DFT (PBEsol) predicts that Mg7S2Se3Te2 (R3m) (biaxially strained by +2% in the (0001) plane) (remark: without LO-TO splitting) has a highest phonon wavenumber at q = 0 (without LO–TO splitting) of 374 cm^-1.
r2SCAN meta-GGA gives Sn2Ca4SeO7 (Pm) (remark: without LO-TO splitting) a highest phonon wavenumber at q = 0 (without LO–TO splitting) of 609 cm^-1.
r2SCAN meta-GGA predicts that MgAlGaO4 (Cmc21) has a highest Γ-point phonon frequency of the simulation cell of 777.0 cm^-1 and an excess enthalpy over a mechanical mixture of Cmcm MgAl2O4 and Cmcm MgGa2O4 of 6.025 meV per atom.
SOGGA11 gives OsRbCsO2F4 (Cm) (biaxially strained by -1.5% in the (001) plane) a mean atomic volume of 24.1 Å³ per atom.